Computed values

Q: What does harmonic transition-state theory on rev-vdW-DF2 give for the reaction SiCl* → Cl* + Si* on Si-terminated tetragonal WSi2(112) (remark: this method missed its lab check on barriers)?
A: The log10 of the forward rate coefficient in s⁻¹ at 200 °C is 9.2, the log10 of the forward rate coefficient in s⁻¹ at 300 °C is 9.8, the log10 of the forward rate coefficient in s⁻¹ at 400 °C is 10.2 and the log₁₀(k_−1/s⁻¹), reverse step, per site with θ = 1 for each reacting adsorbate, T = 300 °C is 4.3.